Simulation summary

ωB97M-V//r2SCAN+rVV10 gives MoO₂Cl₂ on clean monoclinic ZrO₂(001) (coverage 0.93 per nm², reacted: split into MoO2Cl (on O and Zr) and Cl (on Zr), 1 Mo-Cl bond opened) (remark: not checked against measurements; the surface is metastable, as it has a lower form; other products may be lower) a reaction energy for chemisorption from the gas, with reaction at the surface (negative = exothermic) of -3.88 eV.

DFT-r2SCAN gives an O atom (bonded to 2 Ga and 1 Zn; 3.82 Å from the defect) at interstitial H (charge +1; as a hydroxyl; nearest metals Zn at 2.3 Å, Zn at 2.4 Å, Zn at 2.4 Å, Zn at 2.6 Å and Ga at 3.6 Å) in amorphous gallium-zinc oxide (1:1 Ga:Zn) (remark: not checked against measurements; a learned potential made the glass; without the cell's charged background, about 0.2 eV higher per unit of positive charge; with the core hole its sign may differ) an O 1s BE shift (initial state only) vs. mean O BE of the defect-free film of -0.46 eV and an O 1s binding energy shift in the initial-state approximation, relative to the same atom without the defect of 0.01 eV.

ωB97M-V//ωB97X-D3(BJ) predicts that the reactant complex of the gas-phase ligand exchange NbH3Cp2 + AlCl3 → NbH3CpCl + AlCpCl2 (singlet) (remark: not checked against measurements) has a H − H(separated reactants) at 298 K of -129.7 kJ/mol.

PBEsol ΔSCF on r2SCAN+rVV10 geometries gives a Br atom (bonded to Ti) of intact adsorbed TiBr4 on p(2×2)-O/Ir(111) (0.25 ML, fcc hollow) (adsorption density 0.98 nm⁻²) (remark: its lab check passed, but had no case like this; at best metastable, as a reacted form is lower; a bond of the surface opens) a binding energy of the Br 3d5/2 photoemission line (zero at the Fermi level, calibrated using one measured line) of 68.45 eV.

DFT-PBEsol gives planar-constrained hexagonal h-AlN doped with Hf on 6.25% of cation sites and charge-balanced by 2.08% cation vacancies (ε_xx = ε_yy = +1% referred to the wurtzite phase's (0001) plane, one SQS realization, Al₄₄Hf₃N₄₈) (remark: the same calculation in HSE06 missed its lab check) a calculated energy band gap (counting any defect levels) of 2.7 eV.

HISS gives the Ga_Si-Ga_Si complex in diamond cubic Si (Fd-3m) (total magnetic moment 0 μB for q = 0 and 1 μB for q = -1) (remark: from an extrapolated curve; such barriers missed their lab check, and real ones can be far lower) an E_b,n (classical, CC diagram, q = 0 before capture) of 0.06 eV.

HISS gives O-site vacancy in amorphous quaternary In–Sn–Zn–O, In:Sn:Zn = 1:1:1 (site-averaged, Fermi level at the conduction band minimum (n-type limit), ½O₂ reference) (remark: a learned potential made the glass; not checked against measurements; some of its traps are shallow in r2SCAN, and may ionise in a larger cell) an E^f (q = 0) of 3.84 eV.

PBE0-D3(BJ)//ωB97X-D3(BJ) gives gaseous Sb(NHMe)3 (name: tris(methylamido)antimony) (remark: not checked against measurements) a vertical IE of 7.76 eV and an adiabatic ionization potential of 7.38 eV.

DFT-PBEsol gives Ru (Fm-3m) ([210] tensile deformation with full transverse and shear relaxation) (remark: the same calculation in r2SCAN missed its lab check; in r2SCAN an instability sets in before the peak) a tensile σ_ideal (first true-stress peak) of 42.6 GPa.

LAK on r2SCAN geometries predicts that an In atom (neighbours O at 2.07, 2.10, 2.34 and 2.52 Å; H at 1.80 Å; nearest metal In at 3.25 Å; 1.8 Å from the defect) at an O vacancy holding two H (charge 0; as two H on metals; the missing O was bonded to 2 In and 1 Zn; nearest metals Zn at 2.0 Å, In at 2.2 Å, In at 2.5 Å, Zn at 2.7 Å and In at 3.5 Å) in amorphous indium-zinc oxide (5:1 In:Zn) (remark: such values missed their lab check, which had only other elements; a learned potential made the glass; includes a lasting rearrangement of the glass) has a ¹¹⁵In quadrupolar coupling constant C_Q of 363 MHz and a η (EFG) of 0.42.

PBEsol on HSE06 geometries predicts that the S_P-V_Ga complex in zinc-blende GaP (F-43m) (charge -1, spin 1/2, about Cs symmetry, nucleus: Ga with 4 P at 2.34 to 2.38 Å, 2.34 Å from the atom with the most spin, mean of 2 alike) (remark: the isotropic part lacks core polarization) has an isotropic hf interaction constant a of ⁶⁹Ga of -19.1 MHz and a ⁶⁹Ga anisotropic hyperfine parameter b (A∥ = a + 2b) of 1.32 MHz.

PBE0-D3(BJ)//ωB97X-D3(BJ) gives the gas-phase proton-transfer reaction SnCl₂ + HI → SnClI + HCl (remark: the same calculation in ωB97M-V missed its lab check on activation energies; the saddle lies below the separated products) an enthalpic barrier at 298 K from infinitely separated reactants along the singlet reaction path of -27.5 kJ/mol.